First-principles data

WGeAs (space group C2/m, monoclinic), (010) surface, d_slab = 8.1 Å by DFT-r2SCAN -> average nearest-neighbor distance 2.529 Å, height difference between the highest and lowest nuclei in the film 6.855 Å, separation of the closest pair of atoms 2.444 Å
Sc4Tl3InSe8 (space group R-3m, rhombohedral) by DFT-HSE06 -> enthalpy of mixing ΔH_mix from the R-3m end members ScInSe2 and ScTlSe2 0.520 meV per atom
Cs3K2AuAs2 (space group R-3m), (11-20) surface, 11.9 Å film by DFT-HSE06 -> theoretical band gap 0.72 eV
Sr3Cr2O8 (space group R-3m, rhombohedral), neutral nitrogen interstitial defect, 26-atom supercell, elemental reference states by DFT-PBEsol -> defect formation energy 5.92 eV